DFT results

Crystal; Method; Remark; Energy of reaction with all species adsorbed separately [eV]
surface reaction CH2CH_ads → C2H2_ads + H_ads on single-crystal Mo(110); RPBE//rev-vdW-DF2; not checked against measurements; -1.10